CaZrO$_3$(010) grown on Ag(100) by r²SCAN+rVV10 (remark: this method missed its lab check) -> electronic permittivity of the film along the normal 4.23